Computed values

Task: estimate the DFT (r2SCAN) result for NaAgF$_{6}$ (space group #148) (+1% uniaxial strain along [1-100]).
Answer: lattice constant a 5.158 Å, lattice constant c 14.59 Å, density 3.652 g/cm³, mean distance to the nearest neighbour 1.943 Å, shortest distance from F to its first shell of neighbours 1.891 Å and longest distance from F to its first shell of neighbours 1.891 Å